Calculated properties

Crystal & Space group & Case & Theory & Remark & Surface energy [J/m^2] \\
\hline
MnFeAl & P63/mmc & (11-20) surface & r²SCAN & perhaps lowered by a distortion & 1.9 \\